At the DFT-LDA level, LiCdInSe3 [Cm] (-1.2% biaxial strain in the (001) plane) shows a calculated band gap of 1.0 eV.
At the r2SCAN meta-GGA level, CuRh2Sc [P4/mmm] shows a resistivity times mean free path, ρλ (in the basal plane) of 6.461 10⁻¹⁶ Ω m² and a resistivity times mean free path, ρλ (along c) of 9.703 10⁻¹⁶ Ω m².
According to PET-OMat-S (machine-learned potential), BiInK2IBr5 [P1] has a volume of 42 Å³ per atom.
At the BEEF-vdW level, Y2C electride [R-3m] shows a lowest optical phonon at the zone centre (negative if imaginary) of 127.1 cm⁻¹.
At the r2SCAN meta-GGA level, HgPb3Se3Te [R3m] (at 8 GPa) shows a density of 10.02 g/cm³, a mean distance to the nearest neighbour of 2.814 Å, a shortest distance from Pb to its first shell of neighbours of 2.997 Å, a longest distance from Pb to its first shell of neighbours of 3.210 Å and a change in volume of -24.06 %.
At the r2SCAN meta-GGA level, Al2Pt4HfY [P-6m2] shows a density of 12.84 g/cm³, a mean distance to the nearest neighbour of 2.655 Å, a lattice constant a of 4.279 Å, a lattice constant c of 8.985 Å and a mean distance from the Hf site to its 14 nearest neighbours of 3.046 Å.
At the rev-vdW-DF2 level, SnBaKRbI6 [R3] shows a hole mass (harmonic mean over directions) of 1.609 m_e and an energy of mixing from K2BaSnI6 and Rb2BaSnI6 in the R3 structure of 1.974 meV/atom.
At the evGW0@r2SCAN level, Tl2Al2SSe3 [P3m1] (-1% biaxial strain parallel to (0001)) shows a calculated band gap of 0.4 eV.